DFT results

Task: estimate the DFT (PBEsol) result for an isolated Sb atom adsorbed at the B-type ledge of Hf(0001) (triangular microfacet geometry).
Answer: energy at the step's foot relative to the terrace -0.782 eV

Q: What does r2SCAN with a full core hole give for an O atom (neighbours Zn at 1.99 Å (which has 4 O), Zn at 2.00 Å (4 O), Zn at 2.06 Å (4 O), In at 2.20 Å (4 O); 2.74 Å from the defect) at an O vacancy (charge +2; the missing O was bonded to 1 In and 3 Zn; nearest metals Zn at 2.3 Å, Zn at 2.3 Å, Zn at 2.5 Å, In at 2.5 Å and Zn at 3.1 Å) in amorphous In-Zn oxide (In:Zn = 1:3) (1 eV broadening, energy scale calibrated to ZnO's measured peak) (remark: not checked against measurements; a learned potential made the glass; includes a lasting rearrangement of the glass)?
A: The peak cross-section of the O K-edge absorption (1st of 3 peaks) is 1.09 Mb, the peak cross-section of the O K-edge absorption (2nd of 3 peaks) is 0.75 Mb and the peak cross-section of the O K-edge absorption (3rd of 3 peaks) is 0.61 Mb.

Q: What does DD-PBE0 on HSE06 geometries give for the zinc-yttrium pair (Zn_Al–Y_Al) in corundum (aluminum(III) oxide) (charge +1, spin 1, about C1 symmetry, nucleus: Y with 8 O at 2.07 to 3.03 Å, part of the defect, 3.09 Å from the atom with the most spin)?
A: The net spin on the atom (in its Voronoi cell) is 0.007 electrons.

Task: estimate the DFT (r2SCAN) result for an O atom (bonded to 1 Ga and 3 Zn; 3.25 Å from the defect) at interstitial H (charge +1; as a hydroxyl; nearest metals Zn at 2.2 Å, Ga at 2.5 Å, Zn at 2.5 Å, Zn at 2.9 Å and Ga at 3.0 Å) in gallium zinc oxide (amorphous, 1 Ga per 2 Zn) (remark: such values missed their lab check; a learned potential made the glass).
Answer: quadrupole coupling C_Q of ¹⁷O -1.90 MHz and field-gradient asymmetry η 0.89

Q: What does LAK on r2SCAN geometries give for an O atom (bonded to 1 In and 2 Zn; 3.09 Å from the defect) at an O vacancy (charge +2; the missing O was bonded to 2 In and 2 Ga; nearest metals Ga at 2.4 Å, In at 2.5 Å, Ga at 2.6 Å, In at 2.9 Å and In at 3.6 Å) in amorphous InGaZnO_x (In/Ga/Zn molar ratio 2/3/1) (remark: such values missed their lab check; a learned potential made the glass)?
A: The quadrupole coupling C_Q of ¹⁷O is -4.71 MHz.

Q: What does PBEsol ΔSCF on r2SCAN geometries give for the beryllium-beryllium pair (Be_i–Be_Ga) in wurtzite gallium mononitride (charge +1, atom: Be with 3 N at 1.59 to 1.77 Å and 1 Be at 1.90 Å, part of the defect) (remark: such values missed their lab check, which had only other elements)?
A: The core-level Be 1s binding-energy shift (relative to Be on Ga's site at charge -1) is 1.49 eV.

Task: estimate the r2SCAN molecular dynamics result for one impact of a neutral 25 eV Ar atom on isolated graphene monolayer (incident along the normal, aimed at a point 0.1 Å from the highest C atom, on a line that passes 0.10 Å from C at the top and 1.36 Å from C at the top, slab at 0 K) (remark: one trajectory, not a mean).
Answer: kinetic energy of the atoms that stay (at the run's end, after 173 fs) 6.02 eV, gain in potential energy (at the run's end, after 173 fs) 14.83 eV and energy carried off by the damping that stands for the surrounding solid (at the run's end, after 173 fs) 2.60 eV

Task: estimate the r2SCAN+rVV10 result for the reaction N(g) → N(surface) on N adsorbed on clean Rh(111), coverage 4.0 nm⁻² (lateral cell area of 0.75 nm²) (remark: this method missed its lab check; its electronic state is in doubt; r2SCAN+rVV10's magnetism here may be an artefact).
Answer: mean reaction energy (from zero up to this coverage) -5.29 eV

Q: What does PBEsol (partly with r2SCAN force constants) + T-matrix and Boltzmann transport give for an iron interstitial in monoclinic zirconium(IV) oxide (defect conc. 1E20/cm3, q = +3, 3 unpaired e⁻, excl. free-carrier scattering) (remark: the same calculation in r2SCAN missed its lab check on dopants that give free carriers; the defect's scattering is probably a little low; leaves out scattering by the defect's spin or reorientation; the host's anharmonic force constants fit less well than usual)?
A: The mean phonon-defect scattering rate from the force-constant change alone (1.5 THz) is 5.1 ns⁻¹, the mean phonon-defect scattering rate from the force-constant change alone (2 THz) is 14 ns⁻¹, the mean phonon-defect scattering rate from the force-constant change alone (3 THz) is 58 ns⁻¹, the mean phonon-defect scattering rate from the force-constant change alone (4 THz) is 120 ns⁻¹, the mean phonon-defect scattering rate from the force-constant change alone (6 THz) is 160 ns⁻¹ and the mean phonon-defect scattering rate from the force-constant change alone (8 THz) is 190 ns⁻¹.

Task: estimate the PBEsol at r2SCAN's lattice result for the boron-boron pair (B_Si–B_Si) in 3C-carborundum (3C polytype, charge 0, Cs symmetry, local vibrational mode: the highest of 4, mainly a stretch of C-B) (remark: may lie within the host's longitudinal optical band).
Answer: harmonic wavenumber 961 cm-1

Q: What does DFT (r2SCAN) give for Mn impurity at the coincidence interface of (111)-oriented Rh and (0001)-oriented Ti (A = 1.00 nm² per solute, coincidence lattice of 16:13 surface meshes, azimuthal rotation 13.9°, Ti strained by 1.6% and 1.6%) (remark: not checked against measurements; an idealized interface, with no sites tried inside the Ti; the conductor would break within itself first)?
A: The free-surface segregation energy from a substitutional site in bulk Rh (negative if bound) (solute on the Ti fracture surface) is 1.27 eV.

Q: What does r2SCAN+rVV10 give for an oxygen interstitial in BiSbTe3 (P2/m) (ordered phase of the alloy)?
A: The Bader charge of the O atom (defect charge 0) is -1.22 e and the Bader charge of the O atom (defect charge -2) is -1.24 e.

Task: estimate the r2SCAN + Landauer transport result for O at the grain boundary of a Σ3 (112)[1-10] symmetric tilt bicrystal of fcc Ir (interstitial segregant, 2.76 atoms/nm² of boundary) (remark: this method missed its lab check on pure metals' clean boundaries; may not be converged).
Answer: specific resistance added to the clean boundary's -0.009 fΩ m², specific resistance 0.566 fΩ m², mean electron reflection probability 53.0 % and Landauer conductance per area 0.9377 ×10¹⁵ S/m²

Q: What does HISS give for F occupying the oxygen site in a-In2O3 (in place of an O atom that was bonded to four In atoms at 2.12, 2.13, 2.26 and 2.36 Å) (remark: a learned potential made the glass; not checked against measurements; one site in one model)?
A: The Fermi level, counted upwards from the conduction band minimum, at which the ion takes two electrons and parts into a neutral O vacancy and a distant ion (charge +1) is 0.31 eV.

Q: What does r2SCAN molecular dynamics give for one impact of a neutral 25 eV Ne atom on F/Si(100)-(2×1) (two F per dimer, one on each atom) (θ = 0°, impact point 0.1 Å from the uppermost Si atom, impact parameter 0.59 Å to an F at +1.5 Å and 0.10 Å to an Si at 0 Å relative to the top, Ts = 0 K, depth positive below the highest host atom, negative above) (remark: one trajectory, not a mean)?
A: The distance from the projectile to its nearest atom (at 0.8 fs) is 2.79 Å, the distance from the projectile to its nearest atom (at 5.1 fs) is 2.16 Å, the distance from the projectile to its nearest atom (at 9.3 fs) is 1.57 Å, the distance from the projectile to its nearest atom (at 13.4 fs) is 1.31 Å, the distance from the projectile to its nearest atom (at 15.9 fs) is 1.49 Å and the distance from the projectile to its nearest atom (at 23.6 fs) is 2.27 Å.

Q: What does LDA on rescaled PBEsol geometries give for the [-12-10] step (for a miscut toward (0001)) on the (10-11) surface of cobalt metal (P6_3/mmc) (monolayer-high step on the unreconstructed (10-12) vicinal surface, 5.5 Å wide terraces with closely spaced top two planes, edge termination second lowest in PBEsol energy, with 7-fold coordinated Co as its least coordinated atom) (remark: such dipoles came out smaller than the few measured ones)?
A: The step dipole moment per period (positive if it lowers the work function) is 0.117 D.

Task: estimate the r2SCAN on r2SCAN+rVV10 geometries result for an O atom (in OH; bonded to H, and to Pt of the surface) of reacted acetic acid (split into C2H3O (on O and Pt) and OH (on Pt)) on p(2×2)-O/Pt(111) (0.25 ML, fcc hollow) (surface coverage 0.94 nm⁻²) (remark: other products may be lower).
Answer: Bader charge of O (ground state) -0.99 e, Bader charge of O (with the core hole, counting its charge) -0.75 e and adsorbate's gain of Bader electrons with the core hole (which overstates the charge transfer) 0.60

Task: estimate the RPBE//r2SCAN+rVV10 result for the reaction Ti* + Hacnac(g) → Ti(acnac)* + H* (on O) (acnac = 4-iminopent-2-en-2-olate) at a top Ti atom (originally bonded to 5 O) on bare anatase TiO2(101) (1.55 nm² cell) (remark: not checked against measurements; a state may be metastable).
Answer: reaction energy of the ligand's uptake 0.27 eV

Q: What does RPBE//rev-vdW-DF2 give for nitrogen loss from adsorbed CH3N (CH3N* → CH3* + N*) on the Mo/Si-terminated (110) slab of tetragonal MoSi2?
A: The activation barrier from the adsorbed reactant is 1.64 eV.

Q: What does rev-vdW-DF2 give for the band of the skeletal bend at CH bonded to two C and Hf (mixed with the skeletal bend at C bonded to three C and Hf; Hf-C stretch of CH bonded to two C and Hf; the 3rd highest in wavenumber of 3 such; one mode per cell) at the reacting site after the step O-H* + Hf(MeCp)2Me(OMe) → O-Hf(MeCp)Me(OMe)* + MeCpH on OH-terminated α-cristobalite SiO2(101) with 4.9 single Si-OH groups per nm² (lateral cell size 1.6 nm²) (remark: such values missed their lab check in r2SCAN+rVV10; the product may have lower forms)?
A: The harmonic wavenumber is 343 cm-1.

Task: estimate the HSE06 ΔSCF on r2SCAN geometries result for an O atom (neighbours Ga at 1.78 Å (which has 4 O), Ga at 1.81 Å (4 O); 3.04 Å from the defect) at an O vacancy with one H 2.5 Å away (charge -1; as H on metal; the missing O was bonded to 3 Ga; the metals nearest to the vacant site are Ga at 1.1 Å, Ga at 1.6 Å, Ga at 2.5 Å, Ga at 3.1 Å and Ga at 3.4 Å) in amorphous Ga2O3 (remark: not checked against measurements; a learned potential made the glass; metals trap two of the electrons; without the cell's charged background, about 0.2 eV higher per unit of positive charge).
Answer: core-level O 1s binding-energy shift (relative to its element's mean in the defect-free film) -0.91 eV

Task: estimate the HSE06 ΔSCF on r2SCAN+rVV10 geometries result for an O atom (bonded to C and Ti, and to Hf of the surface; one of 3 alike) of intact adsorbed Ti(OMe)4 on OH-terminated amorphous HfO2 (6.7 OH nm⁻²) (surface coverage 0.84 nm⁻²) (remark: its lab check passed, but had no case like this; one small patch, and a learned potential made the glass; a bond of the surface opens).
Answer: core-level O 1s binding energy (from the vacuum level of the adsorbate-free surface, calibrated to one measured line) 536.06 eV and core-level O 1s binding-energy shift (relative to the substrate's own line) 1.71 eV

Task: estimate the LAK + Landauer transport result for Ni at the Σ7 (321)[-111] symmetric tilt grain boundary in bcc Mo (substituting for Mo, 5.38 solute atoms per nm²) (remark: the same calculation in r2SCAN missed its lab check on pure metals' clean boundaries; the solute changed the boundary's structure; may not be converged).
Answer: specific resistance added to the clean boundary's 0.264 fΩ m², specific resistance 1.07 fΩ m², mean electron reflection probability 55.0 % and Landauer conductance per area 0.5162 ×10¹⁵ S/m²

Task: estimate the DFT (r2SCAN) result for Ga at the coincidence-site-lattice interface Cu(111)/bcc Ta(110) (A = 0.78 nm² per solute, coincidence lattice of 14:10 surface meshes, azimuthal rotation 10.2°, Ta strained by 3.1% and -2.7%) (remark: this method missed its lab check; an idealized interface, with no sites tried inside the Ta; the conductor would break within itself first).
Answer: Rice-Wang change in the work of separation per solute atom (negative if embrittling) (solute on the Ta fracture surface) 0.14 eV and change in the work of separation per area (solute on the Ta fracture surface) 0.03 J/m²

Task: estimate the DFT (r2SCAN) result for an In atom (bonded to 4 O; to 6 O without the defect; 3.22 Å from the defect) at interstitial H (charge -1; as H on metal; nearest metals Zn at 1.6 Å, Ga at 1.8 Å, Ga at 2.6 Å, Ga at 3.2 Å and In at 3.2 Å) in amorphous In-Ga-Zn oxide (In:Ga:Zn = 1:2:1) (remark: such values missed their lab check, which had only other elements; a learned potential made the glass; usually not the lowest form at this charge; includes a lasting rearrangement of the glass).
Answer: quadrupole coupling C_Q of ¹¹⁵In 198 MHz and field-gradient asymmetry η 0.31

Task: estimate the LAK on r2SCAN geometries result for P-site-doped AlP (F-43m) with 7.6×10²⁰ S atoms per cm³ (3.12% of that sublattice) (periodic dopants in the neutral charge state, lattice vectors of the r2SCAN-relaxed undoped host, spin-orbit effects omitted) (remark: not checked against measurements).
Answer: Fermi level above the conduction band edge 0.311 eV

Q: What does r2SCAN+rVV10//rev-vdW-DF2 give for the reaction AlH(CH3)2Cl* → AlH(CH3)2* + Cl* on Al/Cu-terminated η2-CuAl(001) (axes b < c < a) (remark: the same calculation in rev-vdW-DF2 missed its lab check)?
A: The activation barrier from the adsorbed reactant is 0.16 eV.

Task: estimate the optB88-vdW//rev-vdW-DF2 result for the reaction ZrI4* + Al* → ZrI3* + AlI* on Al-terminated D023-ZrAl3(110) (remark: the same calculation in rev-vdW-DF2 missed its lab check; the saddle is only one stage's, and another may be higher; DFT didn't follow the whole path).
Answer: activation barrier from the separately adsorbed reactants 0.63 eV

Task: estimate the DFT (r2SCAN) result for an O atom (bonded to 1 In, 2 Ga and 1 Zn; 3.60 Å from the defect) at interstitial H (charge -1; as H on metal; nearest metals In at 1.8 Å, In at 1.9 Å, Ga at 2.9 Å, Ga at 3.0 Å and Ga at 3.1 Å) in amorphous InGaZnO_x (In/Ga/Zn molar ratio 3/2/1) (remark: not checked against measurements; a learned potential made the glass; usually not the lowest form at this charge; includes a lasting rearrangement of the glass; without the cell's charged background, about 0.2 eV higher per unit of positive charge; with the core hole its sign may differ).
Answer: initial-state O 1s binding-energy shift (relative to its element's mean in the defect-free film) 0.32 eV and initial-state O 1s binding-energy shift (relative to the same atom without the defect) -0.08 eV

Task: estimate the r2SCAN on r2SCAN+rVV10 geometries result for a Cl atom (in Cl3Si; bonded to Si; Cl-Si 2.03 Å; one of 2 alike) of the adsorbed product of the step Si2Cl6 → SiCl3* + SiCl3* (SiCl3 = trichlorosilyl) on bare (100) face of MgO (surface coverage 0.71 nm⁻²) (remark: the product may have lower forms).
Answer: Bader charge of Cl (ground state) -0.75 e, Bader charge of Cl (with the core hole, counting its charge) -0.02 e and adsorbate's gain of Bader electrons with the core hole (which overstates the charge transfer) 0.14

Q: What does hybrid DFT (HSE06) give for a Si dangling bond (backed by three Si, a centre of the Pb family) with B in place of the Si near the interface of SiO2 on Si0.75Ge0.25(110) strained to Si (0.8 Å into the Si0.75Ge0.25 from interface 2) (remark: one site in one model; shallow levels aren't counted)?
A: The stable charge across the gap of Si0.75Ge0.25 is 0.00 e.

Q: What does DFT (r2SCAN) give for single-layer AgAlP2S6 with the CuInP2S6 structure (relaxed from a polar starting point, upward polarization) (remark: not checked against measurements; it has no polar well)?
A: The valence band maximum relative to the vacuum above is -6.106 eV and the conduction band minimum relative to the vacuum above is -3.639 eV.